First-principles data

r²SCAN predicts that δ-tungsten mononitride has a strongest Raman line of 458 cm-1.
r²SCAN gives pyrite-type GeN2 (Pa-3) a strongest Raman line of 965 cm-1, a strongest Raman line percent of area of 92, a strongest Raman line efficiency of 500 ×10⁻⁹ per cm per sr, a total Raman efficiency of 540 ×10⁻⁹ per cm per sr and a mean electronic permittivity of 6.70.